DFT results

β-Ga2O3 (C2/m), Ag on Ga's site, charge +2, on the Ga site with 6 O at 1.94 to 2.07 Å, atom: Ga with 4 O at 1.83 to 1.89 Å, 3.4 Å from the defect by r²SCAN -> net Bader charge on Ga in the ground state 1.92 e, Bader charge difference Δq of Ga (defective minus pristine crystal) 0.01 e